formula	symmetry	system	method	result
Co3V	Pm-3m, #221	Rh_Co center, 1 of 24 replaced	r²SCAN	unit cell dimension a 3.491 Å; mean dopant-site bond length (CN = 12) 2.510 Å; volume change per atom 1.305 %
Sn2Ge3C	Imm2, #44	-	r²SCAN	unit cell dimension a 3.931 Å; b-axis lattice constant 11.90 Å; lattice constant c 5.685 Å; density ρ 5.836 g cm⁻³; average nearest-neighbour interatomic distance 2.236 Å; minimum nearest-neighbour distance 1.989 Å
InScS2	P63/mmc, #194	-	HSE	unit cell dimension a 3.738 Å; lattice constant c 14.94 Å; density ρ 4.113 g cm⁻³; average nearest-neighbour interatomic distance 2.731 Å; minimum nearest-neighbour distance 2.590 Å
rocksalt TaC	Fm-3m, #225	Si_C center, 1 of 27 replaced	r²SCAN	unit cell dimension a 4.490 Å; mean dopant-site bond length (CN = 6) 2.410 Å; volume change per atom 1.847 %
SbP	R3m	-	r²SCAN+D3(BJ)	unit cell dimension a 3.921 Å; lattice constant c 10.38 Å; density ρ 5.506 g cm⁻³; average nearest-neighbour interatomic distance 2.626 Å; mean layer spacing 3.459 Å
TlKI2	R-3m, #166	-	HSE	unit cell dimension a 5.042 Å; lattice constant c 24.77 Å; density ρ 4.543 g cm⁻³; average nearest-neighbour interatomic distance 3.567 Å; minimum nearest-neighbour distance 3.565 Å
NiZr2LaN4	Cmcm, #63	Co_Ni center, 1 of 4 replaced	r²SCAN	unit cell dimension a 3.293 Å; b-axis lattice constant 11.11 Å; lattice constant c 11.16 Å; mean dopant-site bond length (CN = 4) 1.930 Å; volume change per atom 0.381 %
CoHf6P2	P31m, #157	Zr_Hf center (11-fold site), 1 of 36 replaced	r²SCAN	unit cell dimension a 7.302 Å; lattice constant c 3.479 Å; mean dopant-site bond length (CN = 11) 2.999 Å; volume change per atom 0.130 %
Cu4AgCa2As3	C222, #21	Te_As center (4-fold site), 1 of 9 replaced	r²SCAN	unit cell dimension a 5.863 Å; b-axis lattice constant 5.852 Å; lattice constant c 10.47 Å; mean dopant-site bond length (CN = 4) 2.730 Å; volume change per atom 1.940 %
Al5NiTaTi	P4/mmm, #123	-	r²SCAN	unit cell dimension a 3.793 Å; lattice constant c 8.409 Å
VScO4	Cmcm, #63	-	r²SCAN	unit cell dimension a 5.682 Å; b-axis lattice constant 8.431 Å; lattice constant c 6.518 Å
ordered Ba0.375Sr0.625TiO3	P4/mmm, #123	-	r²SCAN	unit cell dimension a 7.891 Å; lattice constant c 7.890 Å